Computed values

monoclinic Hf₃ZrSeTe₇ (space group Cm), 2D slab, 1 monolayer; r2SCAN+rVV10; density of states N(E) averaged over approximately EF ± 0.2 eV: 0.143 states/eV per atom
tetragonal ordered In₀.₈Al₀.₂P (space group I4̄m2), (100)-oriented surface, 4.1 Å slab; HSE06; E_vac − E_VBM: 5.87 eV
LaGa2Al4 (space group Cmmm), (100) surface, 4.2 Å film; PBEsol (remark: doubtful); density of states N(E) averaged over approximately EF ± 0.2 eV: 0.450 states/eV per atom
tetragonal intermetallic Ca₅AuZn₄ (space group P4/mmm); HSE06; density of states N(E) averaged over approximately EF ± 0.4 eV: 0.575 states/eV per atom
Sn3Si3N8 (space group C2), neutral N vacancy (site 1 of 4), 28-atom cell; PBEsol; theoretical widest band gap in the vicinity of the Fermi level: 0.798 eV; theoretical energy separation between the highest filled and lowest empty states: 0.000 eV
monoclinic Sb₂AsSe₂ (space group C2/m), 2D slab, 2-layer stack; PBEsol+D3(BJ); CBM depth below vacuum: 3.74 eV
cubic molybdenum aluminum carbide Mo₃Al₂C (space group P4₁32), substitutional thallium on the aluminum site, substituted fraction x = 1/8; WC; density of states N(E) averaged over approximately EF ± 0.4 eV: 0.671 states/eV per atom
trigonal intermetallic Pt₇Ni₂ (space group P3̄1m); HSE06; theoretical band gap: 0.00 eV